{"compound": "YCe3Cs4S8", "space_group": "R-3m", "method": "r2SCAN+rVV10", "Vzz(Y) [×10²¹ V/m²]": 2.27, "asymmetry parameter of the electric field gradient at Y": 0.00}
{"compound": "V3AuN", "space_group": "Imma", "method": "r2SCAN", "Vzz(N) [×10²¹ V/m²]": 0.53, "asymmetry parameter of the electric field gradient at N": 0.89, "absolute value of eQV_zz/h at the nitrogen nucleus [MHz]": 0.264, "highest ν_NQR(N) [MHz]": 0.257}
{"compound": "Zn8CuCa3", "space_group": "R3m", "method": "r2SCAN", "Vzz(Cu) [×10²¹ V/m²]": -0.78, "asymmetry parameter of the electric field gradient at Cu": 0.00, "absolute value of eQV_zz/h at the copper nucleus [MHz]": 4.16, "highest ν_NQR(Cu) [MHz]": 2.08}
{"compound": "Zn4Cu2Sc", "space_group": "I4/mmm", "method": "r2SCAN", "Vzz(Sc) [×10²¹ V/m²]": 0.57, "asymmetry parameter of the electric field gradient at Sc": 0.00, "absolute value of eQV_zz/h at the scandium nucleus [MHz]": 3.01, "highest ν_NQR(Sc) [MHz]": 0.644, "Vzz(Cu) [×10²¹ V/m²]": -3.32, "asymmetry parameter of the electric field gradient at Cu": 0.00}